Simulation summary

When PbGe5O12 in P2 is calculated with HSE, the calculated energy gap is 2.5 eV.

We ran r²SCAN on intermetallic HfZrCu2(100) in #1 and found that its specific surface energy is 1.8 J m-2.